DFT results

| formula | case | functional | remark | standard Gibbs energy change (ΔG°, 25 °C) [kJ mol⁻¹] |
|---|---|---|---|---|
| aqueous conversion of [Ga(H3SiO4)(OH)(H2O)4]⁺ (octahedral, singlet, ligand bound by 1 O, protonated at O ×3) to [Ga(H3SiO4)(OH)(H2O)3]⁺ (trigonal bipyramidal, singlet, ligand bound by 1 O, protonated at O ×3) | balanced by liquid water; ligand, in any protonation state: silicate | LC-ωPBE-D3(BJ)/SMD//B3LYP-D4 with no outer waters | not checked against measurements | 0.5 |
| aqueous conversion of [Ca(H3SiO4)(H2O)6]⁺ (pentagonal bipyramidal, singlet, ligand bound by 1 O, protonated at O ×3) to [Ca(H3SiO4)(H2O)5]⁺ (octahedral, singlet, ligand bound by 1 O, protonated at O ×3) | balanced by liquid water; ligand, in any protonation state: silicate | PBE0-D3(BJ)/SMD//B3LYP-D4 with no outer waters | not checked against measurements | -1.7 |
| the aqueous conversion of [Hg(CH3N5)(OH)(H2O)2]⁺ (distorted seesaw, singlet, ligand bound by 1 ring N, protonated at ring N) to [Hg(CH3N5)(OH)(H2O)]⁺ (T-shaped, singlet, ligand bound by 1 ring N, protonated at ring N) | balanced by liquid water; ligand, in any protonation state: 5-aminotetrazolate | PBE0-D3(BJ)/SMD//B3LYP-D4 with no outer waters | not checked against measurements | -8.1 |
| aqueous conversion of [Cu(C3H2O4)2(H2O)]³⁻ (T-shaped, singlet, ligand bound by 2 carboxyl O) to [Cu(C3H2O4)2]³⁻ (tetrahedral, singlet, ligand bound by 4 carboxyl O) | balanced by liquid water; ligand, in any protonation state: malonate | ωB97M-V/SMD//B3LYP-D4 with no outer waters | not checked against measurements | -6.2 |
| the aqueous conversion of [Ni(C2H7NO)2(H2O)2]²⁺ (octahedral, triplet, ligand bound by 2 alcohol OH and 2 amine N, protonated at coordinated alcohol O ×2) to [Ni(C2H7NO)2(H2O)3]²⁺ (octahedral, triplet, ligand bound by 2 alcohol OH and 1 amine N, protonated at coordinated alcohol O ×2) | balanced by liquid water; ligand, in any protonation state: ethanolamine | PBE0-D3(BJ)/SMD//B3LYP-D4 with no outer waters | not checked against measurements | 29.6 |
| aqueous conversion of [In(C3H4N2)(H2O)5]³⁺ (octahedral, singlet, ligand bound by 1 ring N, protonated at ring N) to [In(C3H4N2)(H2O)6]³⁺ (pentagonal bipyramidal, singlet, ligand bound by 1 ring N, protonated at ring N) | balanced by liquid water; ligand, in any protonation state: imidazole | ωB97M-V/SMD//B3LYP-D4 with no outer waters | not checked against measurements | 17.0 |
| aqueous conversion of [RuF2(H2O)4]²⁺ (octahedral, triplet) to [RuF2(H2O)4]²⁺ (octahedral, singlet) | - | r²SCAN-D4/SMD//B3LYP-D4 with no outer waters | not checked against measurements | 106.3 |
| aqueous conversion of [Cu(C2H4N4)(OH)] (linear, singlet, ligand bound by 1 ring N, protonated at ring N) to [Cu(C2H3N4)(H2O)] (linear, singlet, ligand bound by 1 ring N) | balanced by liquid water; ligand, in any protonation state: 3-amino-1,2,4-triazole | PBE0-D3(BJ)/SMD//B3LYP-D4 with no outer waters | not checked against measurements | 15.5 |
| aqueous conversion of [Al(H3SiO4)(OH)(H2O)4]⁺ (octahedral, singlet, ligand bound by 1 O, protonated at O ×3) to [Al(H3SiO4)(OH)(H2O)3]⁺ (trigonal bipyramidal, singlet, ligand bound by 1 O, protonated at O ×3) | balanced by liquid water; ligand, in any protonation state: silicate | r²SCAN-D4/SMD//B3LYP-D4 with no outer waters | not checked against measurements | 6.2 |
| aqueous conversion of [Zn(C8H4O4)(H2O)5] (octahedral, singlet, ligand bound by 1 carboxyl O) to [Zn(C8H4O4)(H2O)4] (trigonal bipyramidal, singlet, ligand bound by 1 carboxyl O) | balanced by liquid water; ligand, in any protonation state: phthalate | r²SCAN-D4/SMD//B3LYP-D4 with no outer waters | not checked against measurements | 13.9 |
| the aqueous conversion of [TeCl(OH)3(H2O)2] (distorted octahedral, singlet) to [TeCl(OH)3] (seesaw, singlet) | balanced by liquid water | r²SCAN-D4/SMD//B3LYP-D4 with no outer waters | not checked against measurements | -15.0 |
| aqueous conversion of [Sn(C2H8NO)(OH)(H2O)3]²⁺ (roughly square pyramidal, singlet, ligand bound by 1 alcohol OH, protonated at amine N and coordinated alcohol O) to [Sn(C2H7NO)(H2O)3]²⁺ (square pyramidal, singlet, ligand bound by 1 alcohol OH and 1 amine N, protonated at coordinated alcohol O) | balanced by liquid water; ligand, in any protonation state: ethanolamine | LC-ωPBE-D3(BJ)/SMD//B3LYP-D4 with no outer waters | not checked against measurements | -5.8 |
| aqueous conversion of [Zr(C3H6NO2)(OH)3(H2O)] (distorted octahedral, singlet, ligand bound by 1 amine N and 1 carboxyl O) to [Zr(C3H7NO2)(OH)4(H2O)] (octahedral, singlet, ligand bound by 1 carboxyl O, protonated at amine N) | balanced by liquid water; ligand, in any protonation state: L-alaninate | PBE0-D3(BJ)/SMD//B3LYP-D4 with no outer waters | not checked against measurements | 19.0 |
| aqueous conversion of [Zn(C10H12N2O8)]²⁻ (octahedral, singlet, ligand bound by 2 amine N and 4 carboxyl O) to [Zn(C10H12N2O8)(H2O)]²⁻ (octahedral, singlet, ligand bound by 2 amine N and 3 carboxyl O) | balanced by liquid water; ligand, in any protonation state: ethylenediaminetetraacetate | ωB97M-V/SMD//B3LYP-D4 with 12 explicit outer waters and a learned potential's vibrations | not checked against measurements; unsure by about 10 kJ/mol | 10.0 |
| the aqueous conversion of [Zn(C2O4)(OH)(H2O)2]⁻ (distorted trigonal bipyramidal, singlet, ligand bound by 2 carboxyl O) to [Zn(C2O4)(OH)(H2O)3]⁻ (octahedral, singlet, ligand bound by 2 carboxyl O) | balanced by liquid water; ligand, in any protonation state: oxalate | PBE0-D3(BJ)/SMD//B3LYP-D4 with no outer waters | not checked against measurements | 15.5 |
| the aqueous conversion of [La(HPO4)(H2O)8]⁺ (capped square antiprismatic, singlet, ligand bound by 1 phosphoryl O, protonated at phosphoryl O) to [La(HPO4)(H2O)7]⁺ (dodecahedral, singlet, ligand bound by 1 phosphoryl O, protonated at phosphoryl O) | balanced by liquid water; ligand, in any protonation state: phosphate | ωB97M-V/SMD//B3LYP-D4 with no outer waters | not checked against measurements | 0.0 |
| aqueous conversion of [RuO2F2(H2O)] (trigonal bipyramidal, triplet) to [RuOF2(OH)2(H2O)] (octahedral, singlet) | water in the balanced reaction taken as liquid | ωB97M-V/SMD//B3LYP-D4 with no outer waters | not checked against measurements | 20.1 |
| aqueous conversion of [TiO(C2H4NO2)(OH)3(H2O)]²⁻ (octahedral, singlet, ligand bound by 1 amine N) to [TiO(C2H4NO2)(OH)3]²⁻ (octahedral, singlet, ligand bound by 1 amine N and 1 carboxyl O) | balanced by liquid water; ligand, in any protonation state: glycinate | ωB97M-V/SMD//B3LYP-D4 with 12 explicit outer waters and a learned potential's vibrations | not checked against measurements; unsure by about 10 kJ/mol | 4.0 |
| aqueous conversion of [Cu(C2H4NO2)(H2O)3]⁺ (square pyramidal, doublet, ligand bound by 1 O on N and 1 carbonyl O, protonated at amide N) to [Cu(C2H4NO2)(H2O)2]⁺ (square planar, doublet, ligand bound by 1 O on N and 1 carbonyl O, protonated at amide N) | balanced by liquid water; ligand, in any protonation state: acetohydroxamate | PBE0-D3(BJ)/SMD//B3LYP-D4 with no outer waters | not checked against measurements | 5.6 |
| aqueous conversion of [Ba(H2PO4)(H2O)8]⁺ (capped square antiprismatic, singlet, ligand bound by 1 phosphoryl O, protonated at phosphoryl O ×2) to [Ba(H2PO4)(H2O)8]⁺ (tricapped trigonal prismatic, singlet, ligand bound by 1 phosphoryl OH, protonated at coordinated phosphoryl O and phosphoryl O) | ligand, in any protonation state: phosphate | ωB97M-V/SMD//B3LYP-D4 with 12 explicit outer waters and a learned potential's vibrations | not checked against measurements; unsure by about 10 kJ/mol | 14.0 |
| aqueous conversion of [Mn(C6H4O2)(H2O)4] (octahedral, sextet, ligand bound by 2 phenolic O) to [Mn(C6H4O2)(H2O)3] (trigonal bipyramidal, sextet, ligand bound by 2 phenolic O) | balanced by liquid water; ligand, in any protonation state: catecholate | ωB97M-V/SMD//B3LYP-D4 with no outer waters | not checked against measurements | 4.7 |
| the aqueous conversion of [Co(C2H3N3)2(H2O)4]²⁺ (octahedral, quartet, ligand bound by 2 ring N, protonated at ring N ×2) to [Co(C2H3N3)2(H2O)3]²⁺ (trigonal bipyramidal, quartet, ligand bound by 2 ring N, protonated at ring N ×2) | balanced by liquid water; ligand, in any protonation state: 1,2,4-triazole | ωB97M-V/SMD//B3LYP-D4 with no outer waters | not checked against measurements | 21.4 |
| aqueous conversion of [VO2(H2O)4]⁺ (distorted octahedral, singlet) to [VO2(H2O)3]⁺ (trigonal bipyramidal, singlet) | water in the balanced reaction taken as liquid | r²SCAN-D4/SMD//B3LYP-D4 with no outer waters | not checked against measurements | 6.1 |
| aqueous conversion of [Ni(C3H5NO2S)(H2O)3] (octahedral, triplet, ligand bound by 1 amine N, 1 carboxyl O and 1 thiol S) to [Ni(C3H5NO2S)(H2O)4] (octahedral, triplet, ligand bound by 1 amine N and 1 thiol S) | balanced by liquid water; ligand, in any protonation state: L-cysteinate | PBE0-D3(BJ)/SMD//B3LYP-D4 with no outer waters | not checked against measurements | 14.4 |